formula & symmetry & case & theory & remark & result \\
\hline
H-covered Si(001)-2×1, strained by −3.0% in its plane & - & neutral Al atom on Si's site, 2.22 nm² cell & r²SCAN+rVV10 & - & mean length of the Al atom's bonds to the host (in the sixth atomic layer) 2.39 Å; mean length of the Al atom's bonds to the host (in the ninth atomic layer) 2.40 Å; mean length of the Al atom's bonds to the host (in the top atomic layer, without that site's H) 2.39 Å \\
GaN & #186 & Ga-site Ge at an a-type TED, Burgers vector 1/3⟨11-20⟩, line along [0001], glide plane (1-100), core structure: 8 ring, one defect per 10.4 Å of line & HSE06 on r²SCAN geometries & the same calculation in r2SCAN missed its lab check in Si; the clean core has a lower form, which was corrected for & segregation energy to the dislocation with EF at VBM + 0.65 eV, sign chosen so that positive means attraction 0.53 eV; segregation energy to the dislocation with EF at VBM + 2.84 eV, sign chosen so that positive means attraction 2.12 eV \\